{"formula": "Cs₂NaCuO₂", "sg": "C2/m", "xc": "DFT-PBEsol", "theoretical density [g/cc]": 3.596, "mean nearest-neighbour distance [Å]": 2.208, "cell parameter a [Å]": 12.97, "cell parameter along the b axis [Å]": 5.239, "c lattice constant [Å]": 5.659, "lattice parameter β (conventional cell) [deg]": 112.7}
{"formula": "orthorhombic SiS₂", "case": "under uniaxial strain of -1.5% in the [010] direction", "xc": "DFT-HSE06", "calculated direct gap Eg,dir [eV]": 4.133}
{"formula": "orthorhombic tridymite (SiO2)", "sg": "C2221", "case": "+2% uniaxial strain along [010]", "xc": "HSE06@PBE", "calculated energy band gap [eV]": 7.3, "measured": "unstrained SiO2 (amorphous, fused silica): band gap = 9.0 eV (298 K)"}
{"formula": "wurtzite CdS", "sg": "P6₃mc", "xc": "DFT-PBEsol", "remark": "doubtful", "static k value": 10, "measured": "static permittivity = 9.12 (wurtzite, one of two listed values)"}
{"formula": "CdHgS₂", "sg": "P6̄m2", "xc": "rVV10", "volume per atom [Å³ per atom]": 29}
{"formula": "B31 NiSi", "case": "(001)-plane biaxial strain: +2.4%", "xc": "DFT-r2SCAN", "electronic DOS in a window of about ±0.2 eV centered on the Fermi energy [states/eV per atom]": 0.246}
{"formula": "Ta4NbN5", "sg": "Amm2", "case": "-2% biaxial strain in the (001) plane", "xc": "DFT-PBEsol", "calculated energy band gap [eV]": 0.0}
{"formula": "willemite-II Si3N4", "sg": "I-43d", "case": "-1% uniaxial strain along [111]", "xc": "DFT-r2SCAN", "E_strained − E_unstrained [meV per atom]": 1.635, "uniaxial stress (tension positive) [GPa]": -5.506}